monoclinic Nb$_{8}$Cu$_{2}$O$_{21}$ (space group C2/m), Cu$_{i}$ diffusion, ion charge: 1, path: the easiest; r²SCAN on a learned potential's paths; migration energy barrier: 0.18 eV
cubic Sc$_{4}$C$_{3}$ (space group I$\bar{4}$3d), Co$_{Sc}$ defect; r²SCAN with HSE06 band edges (remark: further charges may be stable); unpaired electron count at charge 0: 4; unpaired electron count at charge -1: 3; unpaired electron count at charge -2: 2
rhombohedral Pt$_{3}$Ca$_{2}$O$_{8}$ (space group R$\bar{3}$m), La$_{Ca}$ defect; r²SCAN with HSE06 band edges (remark: further charges may be stable); 0–0 transition energy for hole capture starting from charge state 0: 1.94 eV; lattice relaxation energy for hole capture by the 0 charge state: 0.91 eV; average phonon energy for hole capture in charge state 0: 44 meV; lower bound on the Huang–Rhys factor S for hole capture in charge state 0: 20.9; classical activation energy for non-radiative capture of a hole by the defect with charge 0: 0.29 eV; emission peak energy for radiative hole capture in charge state 0: 1.03 eV
tetragonal Pt$_{2}$BaS$_{3}$ (space group P4$_{1}$2$_{1}$2), (101) surface plane, outermost layer a half-occupied layer of Pt, subsurface Ba; r2SCAN; empty surface state depth below E$_{C}$: 1.10 eV; average surface stress (f$_{xx}$ + f$_{yy}$)/2 (positive in tension): 0.5 N/m
tetragonal TiBa$_{3}$O$_{5}$ (space group I4/mcm), (100) surface plane, outermost layer Ba, subsurface 2 O; r2SCAN; average surface stress (f$_{xx}$ + f$_{yy}$)/2 (positive in tension): 0.5 N/m
tetragonal ZnMgTe$_{2}$ (space group P$\bar{4}$m2), Vac$_{Mg}$ defect; r²SCAN+rVV10 with HSE06 band edges (remark: further charges may be stable); zero-phonon line for electron capture in charge state -1: 1.42 eV; reorganisation energy λ for electron capture by a centre of charge -1: 0.33 eV; mean phonon energy ħω for electron capture at q = -1: 19 meV; lower-bound Huang-Rhys factor for capture of an electron by the defect with charge -1: 17.3; classical electron capture barrier for charge state -1: 0.89 eV; E$_{em}$ (radiative e⁻ capture, initial charge -1): 1.09 eV
trigonal SrAs$_{2}$O$_{6}$ (space group P$\bar{3}$1m), As$_{i}$ defect, in the growth that favours it most; r²SCAN with HSE06 band edges; formation energy (E$_{F}$ = E$_{g}$/2): 4.01 eV
tetragonal molybdenum iron boride (space group P4/mbm), (100) surface plane, outermost layer a half-occupied layer of Fe, subsurface B; r2SCAN; average surface stress (f$_{xx}$ + f$_{yy}$)/2 (positive in tension): 2.7 N/m
rhombohedral GaSc$_{3}$O$_{6}$ (space group R$\bar{3}$), N$_{O}$ defect, site 18f at 0.03 0.21 0.4; HSE06; (+3/+2) thermodynamic transition level above the valence band edge: 1.02 eV; (+3/+2) thermodynamic transition level below the conduction band edge: 5.24 eV; (0/-1) thermodynamic transition level above the valence band edge: 2.26 eV; (0/-1) thermodynamic transition level below the conduction band edge: 4.01 eV
ZrNbC2 (space group R-3m), (10-11) surface, ending in half a plane of Zr over C; r2SCAN; γ$_{surf}$: 2.81 J/m²
hexagonal AlNiHo (space group P$\bar{6}$2m), (10$\bar{1}$0) surface plane, outermost layer Ho, subsurface Ni; r2SCAN; work function φ: 3.10 eV
PX-phase PTO, Bi$_{Pb}$ defect, in the growth that favours it most; r²SCAN with HSE06 band edges (remark: further charges may be stable); formation energy at the VBM for charge state +1: -2.20 eV; formation energy at the VBM for charge state 0: 1.14 eV